Computed values

* bare Ir(111), surface Ir atom (bonded to 9 Ir, and to Cl of the adsorbate; level with the adsorbate-free surface's top heavy atom; one of 4 alike) beside the adsorbed product of the step BCl3 → BCl2* + Cl*, coverage 0.98 per nm²: RPBE ΔSCF on r2SCAN+rVV10 geometries (remark: its lab check passed, but had no case like this; the product may have lower forms) core-level Ir 4f7/2 binding energy (from the Fermi level, calibrated to one measured line) 60.49 eV, core-level Ir 4f7/2 binding-energy shift (relative to the substrate's own line) -0.32 eV